{"compound": "MnFe5Sn2", "space_group": "Amm2", "method": "DFT-PBEsol", "density of states within about 0.4 eV of the Fermi energy [states/eV per atom]": 0.779, "degree of spin polarisation around EF [%]": -7.56, "maximum local spin moment [Bohr magnetons]": 2.290, "mixing energy relative to Mn3Sn and Fe3Sn in the P63/mmc structure [meV/atom]": -5.542}
{"compound": "NiB2O4", "space_group": "C2/c, monoclinic", "system": "Br_O center (site 1 of 2), x_Br = 12.5%", "method": "optB86b-vdW", "remark": "not the ground state; doubtful", "calculated max. energy gap near EF [eV]": 1.067}